DFT results

Q: What does PBEsol ΔSCF on r2SCAN geometries give for the (La<sub>Hf</sub>–Sn<sub>Hf</sub>) defect complex in monoclinic hafnium dioxide (charge -1, atom: O with 3 Hf at 2.04 to 2.16 Å, 2.7 Å from the defect) (remark: such values missed their lab check)?
A: The O 1s core-level shift relative to the same site in the perfect crystal is -0.86 eV and the O 1s binding energy minus its site-averaged value in the defect-free lattice is -0.62 eV.